Simulation summary

RPBE//rev-vdW-DF2 predicts that the reaction Rh(C2H4)2(acac)* → Rh(C2H4)2* + acac* on Rh(111) precovered with 6.4 CH3 per nm² (1.57 nm² cell, acac: acetylacetonate) (remark: the barrier may be too high, as the path starts above the reactants' lowest state; the saddle is mainly another motion than the bond's breaking; the reactant is unbound in this method, so this means little) has a reaction barrier measured from the adsorbed reactant of 3.82 eV.